Relaxed structures from a DFT study of HfCp(NMe2)3 adsorbed on bare MgO(100)

They can include metastable forms and reference structures, such as a clean host or a free molecule. Learned potentials proposed many of the starting structures, and made any amorphous part.

A slab (C11H23HfMg48N3O48), relaxed in r2SCAN+rVV10 with the first 32 atoms held:
134
Lattice="11.8655 0 0 0 11.8655 0 0 0 28" pbc="T T F"
O 1.464 1.476 5
O 4.431 1.476 5
O 7.397 1.476 5
O 10.364 1.476 5
Mg 2.948 2.96 5.04
Mg 5.915 2.96 5.04
Mg 8.881 2.96 5.04
Mg 11.847 2.96 5.04
O 1.464 4.442 5
O 4.431 4.442 5
O 7.397 4.442 5
O 10.364 4.442 5
Mg 2.948 5.926 5.04
Mg 5.915 5.926 5.04
Mg 8.881 5.926 5.04
Mg 11.847 5.926 5.04
O 1.464 7.408 5
O 4.431 7.408 5
O 7.397 7.408 5
O 10.364 7.408 5
Mg 2.948 8.892 5.04
Mg 5.915 8.892 5.04
Mg 8.881 8.892 5.04
Mg 11.847 8.892 5.04
O 1.464 10.375 5
O 4.431 10.375 5
O 7.397 10.375 5
O 10.364 10.375 5
Mg 2.948 11.859 5.04
Mg 5.915 11.859 5.04
Mg 8.881 11.859 5.04
Mg 11.847 11.859 5.04
Mg 1.457 1.469 7.12
Mg 4.432 1.476 7.109
Mg 7.408 1.466 7.126
Mg 10.363 1.459 7.142
O 2.953 2.964 7.111
O 5.914 2.96 7.117
O 8.881 2.962 7.12
O 11.846 2.965 7.117
Mg 1.466 4.442 7.113
Mg 4.432 4.443 7.114
Mg 7.396 4.438 7.114
Mg 10.365 4.44 7.112
O 2.947 5.927 7.122
O 5.915 5.924 7.12
O 8.879 5.924 7.116
O 11.85 5.925 7.117
Mg 1.46 7.416 7.123
Mg 4.429 7.407 7.115
Mg 7.397 7.409 7.114
Mg 10.369 7.415 7.117
O 2.947 8.888 7.119
O 5.912 8.886 7.115
O 8.884 8.891 7.12
O 11.842 8.894 7.133
Mg 1.449 10.38 7.131
Mg 4.43 10.371 7.109
Mg 7.409 10.383 7.124
Mg 10.367 10.396 7.147
O 2.953 11.855 7.112
O 5.911 11.856 7.114
O 8.882 11.858 7.139
O 11.845 11.86 7.14
O 1.491 1.491 9.204
O 4.432 1.473 9.238
O 7.379 1.48 9.232
Mg 2.954 2.959 9.176
Mg 5.911 2.956 9.186
Mg 8.884 2.961 9.185
Mg 11.85 2.965 9.182
O 1.466 4.443 9.243
O 4.432 4.441 9.24
O 7.397 4.44 9.243
O 10.364 4.449 9.244
Mg 2.947 5.925 9.198
Mg 5.914 5.923 9.196
Mg 8.879 5.918 9.181
Mg 11.848 5.925 9.185
O 4.431 7.406 9.243
O 7.399 7.403 9.246
O 10.364 7.398 9.225
Mg 2.946 8.89 9.188
Mg 5.91 8.888 9.183
Mg 8.874 8.893 9.177
Mg 11.838 8.906 9.244
O 1.474 10.365 9.235
O 4.431 10.372 9.239
O 7.385 10.354 9.222
Mg 2.952 11.855 9.17
Mg 5.911 11.851 9.176
Mg 11.862 0.018 9.326
O 10.364 1.504 9.259
O 1.463 7.406 9.257
O 10.355 10.379 9.291
Mg 8.876 11.859 9.34
H 9.704 7.658 11.347
H 2.366 0.261 11.52
H 7.903 1.896 11.455
H 1.208 2.151 11.462
H 6.623 0.021 11.624
H 1.62 10.538 11.718
H 11.352 2.267 11.83
H 7.315 10.278 11.756
N 8.711 0.006 11.901
N 0.287 0.307 11.857
H 0.307 7.444 11.91
H 8.847 9.099 11.9
C 0.408 1.744 12.091
H 9.558 1.948 12.065
C 9.67 8.412 12.144
C 7.392 11.293 12.139
C 1.6 11.566 12.077
C 8.598 1.443 12.174
N 10.936 9.123 12.231
Hf 10.541 11.088 12.636
C 0.122 8.226 12.66
H 1.062 8.763 12.805
H 0.651 1.98 13.138
H 9.405 7.914 13.091
H 1.916 11.601 13.13
H 8.215 1.646 13.186
H 7.116 11.301 13.205
H 11.733 7.721 13.607
H 10.33 1.736 14.61
C 10.422 0.667 14.728
H 0.759 0.363 14.782
C 9.358 11.609 14.831
C 11.632 11.806 14.815
H 8.307 11.852 14.807
H 0.161 9.63 15.042
C 9.907 10.316 14.963
C 11.319 10.44 14.959
H 9.348 9.396 15.052

A slab (C11H23HfMg48N3O48), relaxed in r2SCAN+rVV10 with the first 32 atoms held:
134
Lattice="11.8655 0 0 0 11.8655 0 0 0 28" pbc="T T F"
O 1.464 1.476 5
O 4.431 1.476 5
O 7.397 1.476 5
O 10.364 1.476 5
Mg 2.948 2.96 5.04
Mg 5.915 2.96 5.04
Mg 8.881 2.96 5.04
Mg 11.847 2.96 5.04
O 1.464 4.442 5
O 4.431 4.442 5
O 7.397 4.442 5
O 10.364 4.442 5
Mg 2.948 5.926 5.04
Mg 5.915 5.926 5.04
Mg 8.881 5.926 5.04
Mg 11.847 5.926 5.04
O 1.464 7.408 5
O 4.431 7.408 5
O 7.397 7.408 5
O 10.364 7.408 5
Mg 2.948 8.892 5.04
Mg 5.915 8.892 5.04
Mg 8.881 8.892 5.04
Mg 11.847 8.892 5.04
O 1.464 10.375 5
O 4.431 10.375 5
O 7.397 10.375 5
O 10.364 10.375 5
Mg 2.948 11.859 5.04
Mg 5.915 11.859 5.04
Mg 8.881 11.859 5.04
Mg 11.847 11.859 5.04
Mg 1.464 1.462 7.142
Mg 4.423 1.469 7.124
Mg 7.398 1.477 7.112
Mg 10.372 1.469 7.123
O 2.948 2.961 7.122
O 5.915 2.961 7.117
O 8.878 2.963 7.113
O 11.85 2.963 7.12
Mg 1.465 4.44 7.117
Mg 4.431 4.44 7.117
Mg 7.397 4.443 7.116
Mg 10.365 4.441 7.117
O 2.95 5.926 7.12
O 5.914 5.926 7.122
O 8.882 5.927 7.122
O 11.846 5.927 7.121
Mg 1.465 7.41 7.116
Mg 4.432 7.409 7.116
Mg 7.398 7.407 7.117
Mg 10.364 7.41 7.118
O 2.943 8.893 7.119
O 5.915 8.887 7.116
O 8.881 8.888 7.118
O 11.851 8.893 7.122
Mg 1.462 10.397 7.136
Mg 4.424 10.383 7.12
Mg 7.398 10.373 7.111
Mg 10.373 10.384 7.126
O 2.945 11.857 7.137
O 5.918 11.858 7.113
O 8.876 11.855 7.114
O 11.849 11.857 7.139
O 4.446 1.478 9.228
O 7.397 1.474 9.237
O 10.344 1.486 9.207
Mg 2.948 2.961 9.193
Mg 5.918 2.958 9.189
Mg 8.877 2.959 9.182
Mg 11.848 2.963 9.191
O 1.466 4.447 9.243
O 4.432 4.442 9.244
O 7.398 4.443 9.239
O 10.363 4.444 9.243
Mg 2.948 5.924 9.195
Mg 5.915 5.924 9.2
Mg 8.882 5.924 9.2
Mg 11.849 5.926 9.2
O 1.469 7.41 9.236
O 4.429 7.409 9.25
O 7.398 7.408 9.242
Mg 2.955 8.9 9.174
Mg 5.916 8.893 9.188
Mg 8.879 8.892 9.188
Mg 11.85 8.899 9.181
O 4.438 10.363 9.215
O 7.396 10.373 9.238
O 10.355 10.362 9.234
Mg 5.918 11.855 9.177
Mg 8.877 11.855 9.181
Mg 11.832 0.006 9.329
O 1.471 1.491 9.262
O 10.367 7.41 9.252
O 1.463 10.37 9.295
Mg 2.955 11.857 9.303
H 10.843 2.209 11.419
H 9.481 0.485 11.49
H 4.145 1.734 11.5
H 2.261 8.254 11.514
H 11.463 8.619 11.577
H 5.244 11.517 11.617
H 0.706 2.129 11.784
H 10.011 10.691 11.832
H 4.347 10.038 11.949
N 11.528 0.291 11.953
C 11.591 1.752 12.08
C 10.141 11.733 12.118
N 3.208 11.812 12.117
C 4.458 11.079 12.25
C 3.488 1.374 12.301
H 2.572 1.966 12.284
C 1.7 8.649 12.348
C 0.3 8.835 12.371
Hf 1.33 11.166 12.743
H 9.779 0.003 13.149
H 11.388 2.093 13.103
H 3.981 1.565 13.264
H 4.844 11.116 13.282
C 2.206 8.974 13.629
C 11.804 9.271 13.669
H 3.242 8.939 13.93
H 10.805 9.51 14.003
C 1.115 9.348 14.447
N 1.37 0.396 14.473
H 11.145 0.581 14.639
H 3.436 0.134 14.785
C 2.532 0.401 15.335
C 0.177 0.627 15.257
H 1.172 9.655 15.481
H 0.2 1.616 15.738
H 2.693 1.391 15.785
H 0.064 11.748 16.065
H 2.427 11.551 16.169
